## VPd6Zn5 in Cmmm
DFT (r2SCAN) results
ω_p: 3.13 eV
rms Fermi velocity ⟨v_F²⟩^(1/2): 4.07 ×10⁵ m/s
ρ_0 × λ: 22.3 ×10⁻¹⁶ Ω m²
ħω_p,min: 2.57 eV
largest principal plasma frequency: 3.60 eV
ρλ along the most favorable axis: 16.9 ×10⁻¹⁶ Ω m²

## NiRuGe4 in I4/mcm
DFT (r2SCAN) results
ω_p: 4.40 eV
rms Fermi velocity ⟨v_F²⟩^(1/2): 5.50 ×10⁵ m/s
ρ_0 × λ: 15.3 ×10⁻¹⁶ Ω m²
ħω_p,min: 3.73 eV
largest principal plasma frequency: 4.70 eV
ρλ along the most favorable axis: 13.7 ×10⁻¹⁶ Ω m²